Within DFT (r2SCAN), the (11-20) surface of WSiC2 [R3m] (9.3 Å film) is found to have a work function of 4.56 eV.